Compound, System, Method, Bader net atomic charge of the reacting Ru at the saddle point [e], Bader net atomic charge of the reacting O at the saddle point [e], Bader net atomic charge of the reacting Hf at the saddle point [e], Bader net atomic charge of the reacting N at the saddle point [e]
bare Ru(0001), "reaction [CHO2]* + HfCp(NMe2)3 → NMe2* + [CHO2]Hf(C5H5)(NMe2)2* (HfCp(NMe2)3 = (cyclopentadienyl)tris(dimethylamido)hafnium) at a full inhibitor layer of HCOOH (bound by HCOOH → CHO2* + ½ H2; 7.6 per nm²), less one molecule per cell,, 1.57 nm² cell", r2SCAN+rVV10, 0.07, -1.28, 2.49, -1.13